{"formula": "TiN(100) (bare) versus OH-terminated a-SiO2 at 4.1 per nm²", "case": "initial uptake of MoCl5 after the inhibitor methanethiol (100 Pa; a layer with a one-molecule gap in each cell wherever it stays), under 10 Pa of precursor", "xc": "transition-state theory on optB88-vdW//r2SCAN+rVV10 (no better than guessing on published processes)", "remark": "r2SCAN+rVV10 missed its lab check on sticking probabilities; first steps on ideal surfaces, not a film's selectivity; one patch of a glass that a learned potential made; the limits are for a further step that takes 1 s or no time; the slab has a lower form; this approach missed its lab check on selectivity; uptake on SiO2 may be too low; uptake on TiN(100) is rough", "lower limit of log10 of the uptake rate on TiN(100) over that on SiO2 at 400 °C": -3.5, "log10(r_TiN(100)/r_SiO2) upper bound (400 °C)": 0.4}